We ran PBE+D3(BJ) on Mo2 Nb1 Re1 Se8 (Imm2) and found that its ΔEf is -0.68 eV atom⁻¹.
When NbW2MoC4 (Cmm2) is calculated with PBE, the ΔEf is -0.21 eV atom⁻¹.